compound; symmetry; system; theory; remark; result
BaZnSi; P63/mmc, no. 194; -; GGA-PBEsol; -; calculated band gap 0.0 eV
TaCu; Pm-3m, no. 221; -; HSE; -; enthalpy of formation 0.2 eV/atom
Cr3NiP4; Cm, no. 8; -; r²SCAN; doubtful: it includes the strain energy of another functional's geometry; enthalpy of formation -0.4 eV/atom
FeNi7; P-6m2, no. 187; -; GGA-PBEsol; -; volume per atom 10 A^3/atom
AgZnTe2; Aem2; -; PET-OMAD-S (machine-learned potential); -; K_0 50 GPa
Ru2NiAl; Fm-3m, no. 225; ε_biax = -1% in the (001) plane; GGA-PBEsol; -; volume per atom 13 A^3/atom
CoPt2Pd5; I4/mmm, no. 139; spins antiparallel between neighbouring (110) planes; GGA-PBEsol; -; volume per atom 14 A^3/atom
Ga2AlB2As5; R3m, no. 160; R3m site ordering, fraction of unlike pairs = 30%; HSE; -; volume per atom 19 A^3/atom
In2SeS; Cm; -; r2SCAN+D3(BJ); -; volume per atom 25 A^3/atom
C12H4N4S3; Pna21; at 4.5 GPa; MACE-MPA-0+D3(BJ) (machine-learned potential); without LO-TO splitting; ω_max(Γ) 3179 cm-1
Ag4TeSe5; I4/m, no. 87; -; GGA-PBEsol; -; D(E) averaged from about 0.2 eV below to about 0.2 eV above E_F 0.474 states/eV per atom
Os2Ni9As; P4/mmm, no. 123; -; r²SCAN; -; volume per atom 11 A^3/atom
NiAs-type vanadium(II) sulfide; P63/mmc, no. 194; pressure: 2.5 GPa; PBEsol+DMFT; -; calculated band gap 0.0 eV
Ga5As2Sb3; R-3m; on the lattice of In5As2Sb3; r²SCAN; -; D(E) averaged from about 0.2 eV below to about 0.2 eV above E_F 0.564 states/eV per atom
Zr3Ni4Ge4; Immm, no. 71; +2.4% biaxial strain in (001), no Poisson relaxation; r²SCAN; -; "D(E) averaged from about 0.4 eV below to about 0.4 eV above E_F 0.421 states/eV per atom; energy relative to the unstrained structure 19.35 meV per atom; mean in-plane stress (negative in compression) 8.328 GPa"
ZrTeFI; Pm, no. 6; -; rVV10; -; volume per atom 26 A^3/atom